Computed values

rev-vdW-DF2 predicts that the reaction Co(iPr-dad)2* → Co(iPr-dad)* + iPr-dad* on Co/Si-terminated CoSi2(110) (iPr-dad: 1,4-diisopropyl-1,4-diazabutadiene) has a Co-N bond length in the transition state (breaking bond) of 2.42 Å, an absolute value of the transition-state imaginary frequency, frozen slab of 42 cm-1, a net atomic Bader charges summed over the adsorbate in the transition state of -1.06 e and a ΔZPE‡ (forward) of -0.05 eV.

rev-vdW-DF2 gives the reaction Co(Me-amd)2* + O* → Co(Me-amd)* + CH3NC(CH3)(O)NCH3* on Co(0001) (Me-amd: N,N'-dimethylacetamidinate) (remark: the saddle has no imaginary mode on a rigid slab; the barrier may be too low, as DFT didn't follow the whole path; DFT didn't follow the whole path) a Co-N bond length in the transition state (breaking bond) of 3.75 Å, a d(C–O) at the transition state for the incipient bond of 1.56 Å, a net atomic Bader charges summed over the adsorbate in the transition state of -1.81 e and a ΔZPE‡ (forward) of -0.08 eV.